Simulation summary

- monoclinic Hf₈C₃N₄ (C2/m): r2SCAN meta-GGA shear modulus 174 GPa, elastic modulus (E) 422 GPa
- monoclinic Y₂HgO₄ (C2/m): r2SCANh net magnetic moment μ 0.00 Bohr magnetons per atom